- Ag2HgSe2SnTe2 [C2]: r2SCAN+rVV10 single-crystal elastic constant C11 48.6 GPa, single-crystal elastic constant C12 30.6 GPa, single-crystal elastic constant C13 25.0 GPa, single-crystal elastic constant C22 46.7 GPa, single-crystal elastic constant C23 34.2 GPa, single-crystal elastic constant C33 54.9 GPa
- YPtIn5 [P4/mmm]: r2SCAN meta-GGA single-crystal elastic constant C11 132 GPa, single-crystal elastic constant C12 40.2 GPa, single-crystal elastic constant C13 55.4 GPa, single-crystal elastic constant C33 120 GPa, single-crystal elastic constant C44 21.6 GPa, single-crystal elastic constant C66 30.7 GPa